DFT results

1. Zn6AgAu [No. 166], 7.5 GPa: DFT (LDA) DOS within ~0.2 eV of EF 0.197 states/eV per atom
2. ordered W0.5Mo0.5Te2 [No. 164]: WC calculated minimum direct band gap 0.892 eV
3. Sr2BaS3 [No. 164]: PET-OMat-S (machine-learned potential) formation energy from the elements -2.12 eV/atom
4. ZnMg2O3 [No. 164]: DFT-PBEsol hole effective mass (harmonic mean over directions) 1.064 mₑ
5. β-tetraphosphorus pentasulfide, +1.8% shear, axes [100] and [010]: LAK (remark: doubtful) effective mass of electrons 0.87 mₑ
6. Hg2LaMg [No. 225], +2% [110] uniaxial strain: PET-OMat-S (machine-learned potential) V/N 25.8 Å^3/atom
7. S [P3121]: DFT-PBE (remark: doubtful) lattice constant a 5.170 Å
8. RhMn3N [No. 221], 12 GPa: DFT (LDA) calculated Eg 0.00 eV
9. Sn5ZrN8 [No. 216]: DFT-PBEsol V/N 13.3 Å^3/atom
10. Li3As [I4/mmm], on the lattice of Li3Sb: PET-OMAD-S (machine-learned potential) minimum optical phonon frequency ω_min at the Γ point (imaginary modes negative) 97.80 1/cm
11. W2SSe3, sheet: DFT-PBE (remark: doubtful) electron affinity χ 3.34 eV
12. CdAsTe3 [C2/m], -2% biaxial strain in the (001) plane: PBE+D3(BJ) V/N 29.8 Å^3/atom
13. Zr2TaBa3O9 [No. 123]: DFT-PBE V/N 14.8 Å^3/atom
14. InLuO3 [No. 167]: SCAN effective mass of electrons 0.29 mₑ
15. Ni21B6Sb2 [Fm-3m]: DFT-PBE lattice constant a 10.57 Å; vs observed: a = 10.598 Å (Cr23C6 type (tau))
16. In2CdMg2SiO8 [No. 8], (001)-plane biaxial strain: +1.6%, cell clamped out of plane: DFT-r2SCAN elastic strain energy 6.280 meV atom⁻¹, direction-averaged in-plane stress σip (positive for tension) 5.409 GPa
17. LaAlO3 [P3m1]: DFT-PBEsol effective mass of electrons 0.38 mₑ
18. MoTaCN [No. 160]: LAK formation energy from the elements -0.50 eV/atom
19. NbTi4HfC6 [No. 156]: PET-MAD-S 1.6 (machine-learned potential) GH 179.5 GPa, polycrystalline Young's modulus (Hill) 433.0 GPa, elastic stiffness coefficient c11 484.8 GPa, elastic stiffness coefficient c12 124.4 GPa, elastic stiffness coefficient c13 134.5 GPa, elastic stiffness coefficient c33 453.8 GPa
20. W3Cr2N5 [No. 187]: rSCAN DOS within ~0.2 eV of EF 0.571 states/eV per atom
21. ScBiSb2Se2Te4, sheet, -1.5% uniaxial strain along a shortest lattice vector: DFT-PBE hole effective mass (harmonic mean over directions) 0.413 mₑ, elastic strain energy 1.361 meV atom⁻¹, uniaxial stress as force per unit width (positive for tension) -0.928 N/m
22. PbAlAu2O4 [No. 187], (0001)-plane biaxial strain: +3%, cell clamped out of plane: DFT-PBE DOS within ~0.4 eV of EF 0.257 states/eV per atom, direction-averaged in-plane stress σip (positive for tension) 5.141 GPa
23. ordered ZnSe0.5Te0.5 [No. 6], -2.25% biaxial strain parallel to (001): DFT-PBEsol effective mass of electrons 0.09 mₑ
24. GeHfO4 [No. 113]: DFT-PBE minimum optical phonon frequency ω_min at the Γ point (imaginary modes negative) 92.32 1/cm